DFT results

Compound; Case; Functional; Remark; Result
Al(N(CH3)2)2I* → Al(N(CH3)2)2* + I* on the Al-terminated θ-CuAl2(001) surface; -; rev-vdW-DF2; -; "Al-I distance in the transition state (breaking bond) 3.21 Å; magnitude of the transition state's imaginary frequency (rigid slab) 18 cm-1; zero-point correction to the forward barrier -0.02 eV"
the reaction Al(acac)I2* → Al(acac)I* + I* on Al/Co-terminated CoAl(110); acac: acetylacetonate; rev-vdW-DF2; the barrier may be far too high, as the path may not begin at the reactant's lowest pose; "Al-I distance in the transition state (breaking bond) 3.44 Å; magnitude of the transition state's imaginary frequency (rigid slab) 47 cm-1; net Bader charge on the adsorbate in the transition state -0.89 e; zero-point correction to the forward barrier -0.07 eV"